SrCaZrTiO6 in I-4
functional: DFT-PBE
remark: doubtful: the cell and its end members may not have kept one structure
mixing energy relative to Sr₂ZrTiO₆ and Ca₂ZrTiO₆ in the I4/m structure: 3.038 meV atom⁻¹